Computed values

Formula & Space group & Functional & Bulk modulus B$_{0}$ [GPa] \\
\hline
CrAu$_{5}$ & C2/m & PET-OMat-S (machine-learned potential) & 63 \\